hcp Ru (21-34) twin boundary / PBEsol + Landauer transport (remark: the same calculation in r2SCAN missed its lab check) / ASR (area-specific resistance): 0.635 fΩ m² / average probability of electron reflection: 52.0 % / ballistic Landauer conductance per unit area: 0.8200 ×10¹⁵ S/m²
oxygen vacancy near the a-HfO2/a-InGa3Zn2O8 interface, 0.7 Å into the amorphous InGa3Zn2O8 from interface 2, total charge +1, reaction: H in the O vacancy → the vacancy + H on a nearby anion / r2SCAN + harmonic transition-state theory (remark: one path at one site in one model; may include a change elsewhere in the stack; only H's modes are counted; no tunnelling; not checked against measurements) / forward H/D kinetic isotope effect at 125 °C: 1.7 / forward H/D kinetic isotope effect at 400 °C: 1.5
amorphous Si4O5N2 with one added Li atom, E_F − E_VBM = E_g/2 / HSE06 on r2SCAN geometries (remark: not checked against measurements; a learned potential made the glass) / thermodynamically stable charge state: 1 e
gas-phase dissociation (COF)2⁺ → FCO⁺ + FCO, parent molecule: oxalyl fluoride / ωB97M-V//ωB97X-D3(BJ) (remark: not checked against measurements) / dissociation energy D_0: 0.99 eV
the transition state of the gas-phase ligand exchange SiF4 + Si2H6 → SiHF3 + SiH3SiH2F, singlet path / ωB97X-D3(BJ) / imaginary frequency magnitude: 275 cm⁻¹ / d(Si–Si) of the additional bond between the reactants: 2.76 Å / Si–Si Mayer bond order (additional bond between the reactants): 0.22 / Hirshfeld charge of the first reactant fragment: -0.16 e
Si, W_i, charge +1, spin 1/2, about C3v symmetry, nucleus: Si with 4 Si at 2.36 to 2.47 Å and 1 W at 2.73 Å, 2.73 Å from the atom with the most spin, mean of 3 alike / DD-PBE0 on HSE06 geometries (remark: sensitive to the k-mesh; the isotropic part lacks core polarization) / A_iso(²⁹Si): -6.81 MHz / ²⁹Si anisotropic hyperfine parameter b (with A∥ = a + 2b): -8.90 MHz
bare (111) face of copper, reaction Ru(chd)(CO)3 → RuC8H7O2* + H* + CO* (in which further bonds part too; Ru(chd)(CO)3 = tricarbonyl(1,3-cyclohexadiene)ruthenium), slab cell with a surface area of 0.88 nm² / RPBE//r2SCAN+rVV10 (remark: r2SCAN+rVV10 missed its lab check on barriers) / apparent activation energy relative to the separated reactants: 2.90 eV
gas-phase proton-transfer reaction RhCl(PF3)2 + CH3OH → Rh(CH3O)(PF3)2 + HCl / collision-limit rate theory on ωB97M-V//ωB97X-D3(BJ) (remark: this method missed its lab check on rates; no saddle was found, and the real rate may be far lower) / upper bound on log10(k_∞/cm³ molecule⁻¹ s⁻¹) at 100 °C: -19.9 / upper bound on log10(k_∞/cm³ molecule⁻¹ s⁻¹) at 200 °C: -17.9 / upper bound on log10(k_∞/cm³ molecule⁻¹ s⁻¹) at 300 °C: -16.7 / upper bound on log10(k_∞/cm³ molecule⁻¹ s⁻¹) at 400 °C: -15.7
amorphous SiOCN with 11% H (modelled as Si40O40N18C10H14), reaction Si-C + NH3 → Si-NH2 + H-C of one molecule with one Si-C bond, at one 1.86 Å bond picked as typical, with the attacked Si bonded to 2 O, 1 N and 1 C, and the leaving C to 2 H and 2 Si at angles of 109°, 110° and 112° to the bond / PBE0-D3(BJ) on r2SCAN+rVV10 geometries (remark: the same calculation in r2SCAN+rVV10 missed its lab check on reaction energies; the glass is a bond-switching model) / product-state energy with the free molecule plus empty glass as the zero of energy (negative = more stable): 0.47 eV
bare (10-10) surface of wurtzite ZnO, reaction ZnCl2* + DME(g) → ZnCl2(DME)* (DME = 1,2-dimethoxyethane) at a top Zn atom (originally bonded to 3 O), A = 1.34 nm² per surface cell / ωB97M-V//r2SCAN+rVV10 (remark: not checked against measurements; a state may be metastable) / ligand uptake energy (negative = exothermic): -1.43 eV
amorphous MoO3 with 4.1 OH per nm² (a model of molybdenum's native oxide) versus amorphous SiO2 with 4.1 OH per nm², initial uptake of HfI4 with no inhibitor, precursor at 10 Pa / transition-state theory on optB88-vdW//r2SCAN+rVV10 (no better than guessing on published processes) (remark: r2SCAN+rVV10 missed its lab check on sticking probabilities; first steps on ideal surfaces, not a film's selectivity; one patch of a glass that a learned potential made; the reference surface relaxed to a lower form; the slab has a lower form; this approach missed its lab check on selectivity) / log₁₀(r(oxidised Mo)/r(SiO2)), T = 150 °C: 0.0 / log₁₀(r(oxidised Mo)/r(SiO2)), T = 250 °C: 0.0 / log₁₀(r(oxidised Mo)/r(SiO2)), T = 350 °C: 0.0
bare (001) face of TiSi2 in the C54 structure (Strukturbericht notation), reaction AcOH → C2H3O2* + H* (by C-H scission; AcOH = acetic acid), slab cell with a surface area of 1.57 nm² / rev-vdW-DF2//r2SCAN+rVV10 (remark: not checked against measurements; other bonds change too; the slab has a lower form) / final-state energy with products adsorbed, relative to reactants at infinite separation: -0.87 eV
the reaction AlBrCl* → AlCl* + Br* on Al-terminated Al3Ta(110) / harmonic transition-state theory on optB88-vdW//rev-vdW-DF2 (remark: the same calculation in rev-vdW-DF2 missed its lab check on barriers) / log₁₀ of the forward rate constant k_f (s⁻¹) at 200 °C: 6.6 / log₁₀ of the forward rate constant k_f (s⁻¹) at 300 °C: 7.6 / log₁₀ of the forward rate constant k_f (s⁻¹) at 400 °C: 8.4 / log₁₀(k_−1/s⁻¹), reverse step, per site with θ = 1 for each reacting adsorbate, T = 300 °C: 11.3
AlN, Ar_i / r2SCAN with HSE06 band edges (remark: the carriers may be the host's own; a lower state may be missing; not converged with the cell's size; the host's gap may be too narrow) / (+1/0) thermodynamic transition level above the valence band edge: 1.86 eV / (+1/0) thermodynamic transition level below the conduction band edge: 3.74 eV
insertion reaction MoO2Br2 + SiF2 → MoO2(SiBrF2)Br in the gas phase / ωB97M-V//ωB97X-D3(BJ) (remark: this method missed its lab check on transition metals' reaction enthalpies; a species has a lower, rearranged form) / ΔH_r(T = 298 K): -89.3 kJ/mol / reaction free energy ΔG at 100 °C and 1 bar: -30.5 kJ/mol / reaction free energy ΔG at 200 °C and 1 bar: -13.8 kJ/mol / reaction free energy ΔG at 300 °C and 1 bar: 2.9 kJ/mol / reaction free energy ΔG at 400 °C and 1 bar: 19.5 kJ/mol
amorphous In-Ga-Zn oxide (In:Ga:Zn = 5:1:6), O atom (bonded to 1 Ga and 2 Zn; 3.14 Å from the defect) at interstitial H (charge -1; as H on metal; nearest metals Zn at 1.7 Å, In at 2.0 Å, In at 2.8 Å, In at 3.0 Å and Zn at 3.1 Å) / r²SCAN (remark: such values missed their lab check; a learned potential made the glass; usually not the lowest form at this charge) / ¹⁷O NMR quadrupolar coupling parameter C_Q: 3.99 MHz / quadrupolar asymmetry parameter η_Q: 0.60
the gas-phase dissociative electron attachment e⁻ + Ru(chd)(CO)2 → Ru(CO)2⁻ + chd, chd: 1,3-cyclohexadiene / B2GP-PLYP-D3(BJ)//ωB97X-D3(BJ) (remark: not checked against measurements) / 0 K thermochemical limit for the reaction: 1.54 eV
monoclinic As2Se3 [P21/c], interstitial Na / HSE / closest sodium–selenium distance, charge state +1: 2.80 Å
SnF4(001), ligand transfer F* + TiCl4 → Cl* + TiFCl3, which hands Cl to a top Sn atom (originally bonded to 6 F), 1.65 nm² cell / transition-state theory on rev-vdW-DF2//r2SCAN+rVV10 (remark: r2SCAN+rVV10 missed its lab check on barriers) / log10 of the rate in s⁻¹ at which a free site reacts over the barrier with the gas at 1 Torr, 150 °C: -0.9 / log10 of the rate in s⁻¹ at which a free site reacts over the barrier with the gas at 1 Torr, 250 °C: -0.6 / log10 of the rate in s⁻¹ at which a free site reacts over the barrier with the gas at 1 Torr, 350 °C: -0.4 / common logarithm of the elementary-step rate constant in s⁻¹ at 150 °C, referenced to the adsorbed state: 8.5 / common logarithm of the elementary-step rate constant in s⁻¹ at 250 °C, referenced to the adsorbed state: 9.1 / common logarithm of the elementary-step rate constant in s⁻¹ at 350 °C, referenced to the adsorbed state: 9.5
dissociative electron attachment to gas-phase SeI2 yielding I⁻ and SeI / CCSD(T)//ωB97X-D3(BJ) (remark: not checked against measurements) / 0 K thermochemical limit for the reaction: -1.48 eV
hydroxylated monoclinic ZrO2(-111), with 4.5 bridging OH per nm², reaction Ru(EtCp)(NC4H4) → Ru(NC4H4)* + EtCp* (Ru(EtCp)(NC4H4) = (ethylcyclopentadienyl)(pyrrolyl)ruthenium), 1.33 nm² cell, gas at 10 Pa / transition-state theory on r2SCAN+rVV10 (remark: this method missed its lab check on sticking probabilities; the product can fall back, so it assumes a further step that takes 1 s; with estimated vibrations) / log10(r_net / s⁻¹) per site at 150 °C, competing reactions neglected: -31.2 / log10(r_net / s⁻¹) per site at 250 °C, competing reactions neglected: -25.2 / log10(r_net / s⁻¹) per site at 350 °C, competing reactions neglected: -22.9 / log10(r_net / s⁻¹) per site at 450 °C, competing reactions neglected: -21.6
a-Al3O3N, reaction Al-O + H2O → Al-OH + H-O of one molecule with one Al-O bond, attack on Al bonded to 3 O and 1 N, at one 1.74 Å bond chosen for a low-energy TS, the leaving O linking 3 Al with angles of 117° and 126° to that bond / rev-vdW-DF2 on r2SCAN+rVV10 geometries (remark: barely checked against measurements; a learned potential made the glass; other bonds change too; probably about 0.2 eV too low, to judge by coupled cluster on molecules; the search is unsure in glasses with a metal; includes the molecule's move from another atom, where it may react more easily; the attacked bond doesn't fully break) / E_act with respect to the molecule's most favorable state next to the bond: 0.71 eV
N occupying the oxygen site in a-InGaZnO4, on a threefold-coordinated O site with Ga (1.89, 1.89 Å) and In (2.20 Å) neighbors in the pristine host / HSE (remark: a learned potential made the glass; not checked against measurements, and a related check on crystals missed; the RPA puts such levels lower in energy; one site in one model) / (+1/-1) thermodynamic transition level below the conduction band edge: 0.65 eV
gas-phase dissociative electron attachment e⁻ + Sc(SiMe3)Cl2 → Sc(SiMe3)Cl + Cl⁻ / B2GP-PLYP-D3(BJ)//ωB97X-D3(BJ) (remark: not checked against measurements) / 0 K thermochemical limit for the reaction: 1.81 eV